Calculated properties

We ran r2SCAN+rVV10 on MgCd3S4 (P-43m) and found that its volume is 24.4 Å³/atom. When Pd5HgSe (P4/mmm) is calculated with the RPA on formation and cohesion (on r2SCAN's orbitals), the cohesive energy by the RPA is 3.20 eV per atom and the formation energy by the RPA is -0.25 eV per atom. When TiVN (Pmn21) is calculated with r2SCAN meta-GGA, the formation energy is -1.26 eV/atom. When Ce2Rh4Pt2B (P4/mmm) is calculated with r2SCAN meta-GGA, the bulk modulus is 190 GPa.